DFT results

1. ScInAlN₃(112̄0) surface (P3m1), slab thickness = 9.4 Å: DFT-LDA ionisation energy 4.86 eV
2. alpha-magnesium antimonide, Ga replacing Mg (7-fold site), 1 in every 27 substituted: GGA-PBEsol (remark: doubtful) substitution energy 0.83 eV
3. AuCu3-type YIn₃(111) surface, slab thickness = 5.4 Å: PET-OMAD-S (machine-learned potential) E_surf 0.84 J m⁻²
4. Mn₃Sn (P6₃/mmc): GGA-PBEsol cell volume per atom 13.2 Å³ per atom